Simulation summary

At the DFT-r2SCAN level, Sc4GaC2Bi (P-6m2, #187) shows a formation energy per atom of -0.75 eV/atom.

At the DFT-PBEsol level, a Co-for-Ag substitution in AgZn2GaO4 (I-42m, #121) (1 in 4) (remark: doubtful: the moment doesn't fit the electron count, so bands are partly filled on this k-mesh) shows an electronic density of states near the Fermi level (within about 0.4 eV) of 0.113 states/eV per atom, a spin polarization near the Fermi level of -64.02 %, a total spin magnetic moment of the cell of 2.761 μ_B and a maximum local spin moment of 2.334 μ_B.

At the WC level, Sr8ZnAg (Cmmm, #65) shows an electronic density of states near the Fermi level (within about 0.4 eV) of 0.904 states/eV per atom, a highest Γ-point phonon frequency of the simulation cell of 129.0 cm^-1 and an excess enthalpy over a mechanical mixture of I4/mmm Sr4Zn and I4/mmm Sr4Ag of 2.023 meV per atom.

At the DFT-PBEsol level, a Sc3ZnAl3Ge2(10-10) slab (P-62m, #189) (11.7 Å film) shows a γ_surf of 1.31 J/m^2.

According to DFT (LDA), Cr4ZnC2P (P-6m2, #187) has a computed bandgap of 0.00 eV.

According to DFT-r2SCAN, a Ba2CuN2(100) slab (I4/mmm, #139) (8.0 Å film) has a γ_surf of 0.78 J/m^2.

According to DFT-HSE06, a Pb2SnSTe2(11-20) slab (P3m1, #156) (4.4 Å film) has a valence band maximum below the vacuum level of 5.11 eV.

According to DFT-HSE06, a (110) slab of CV2 (about 7 Å thick, with Mo for the outermost V) has a workfunction of 3.31 eV.

At the DFT-HSE06 level, a neutral Si vacancy in Y3Si2 (P4/mbm) (30-atom cell) shows an electronic density of states near the Fermi level (within about 0.4 eV) of 0.652 states/eV per atom.

At the BEEF-vdW level, IrO2 (P42/mnm, #136) shows an electronic density of states near the Fermi level (within about 0.4 eV) of 0.518 states/eV per atom.

At the PBEsol+DMFT level, Ba2MnAs2O8 (P-1, #2) shows a highest long-lived on-site d-electron moment in the paramagnetic (PM) phase of 4.847 μ_B and a maximum instantaneous local moment of a d shell of 4.862 μ_B.

According to HISS, a Ga-for-Al substitution in Ti2AlN (P63/mmc, #194) (1 in 8) has an electronic density of states near the Fermi level (within about 0.4 eV) of 0.322 states/eV per atom.

According to DFT-PBEsol, a Li3AcBi2(11-20) slab (P-3m1, #164) (9.5 Å film) has an E_vac − E_CBM of 3.05 eV.

At the DFT-HSE06 level, ordered In0.5Ga0.5P0.25As0.75 (C2, #5) shows a computed max. energy gap near EF of 1.067 eV and a computed E_gap (HOMO-LUMO) of 1.067 eV.

At the PET-OMat-S+D3(BJ) (machine-learned potential) level, a Sb-for-Sn substitution in Cu2CdSnS3Se (Cm, #8) (1 in 4) shows a ΔE_sub of 1.28 eV.

At the DFT-HSE06 level, a Se-for-Cl substitution (site 1 of 2) in Cs2NbOCl5 (I4mm, #107) (1 in 20) shows an a of 7.335 Å, a c-axis length of 10.92 Å, a mean distance between the dopant and the closest atom of 2.769 Å and a relative change in volume per atom of 2.013 %.